First-principles data

1. orthorhombic tungsten semicarbide, -1.6% [001] uniaxial strain: PET-OMat-S (machine-learned potential) total energy per atom referenced to zero strain 3.359 meV atom⁻¹, uniaxial stress σ (positive in tension) -5.404 GPa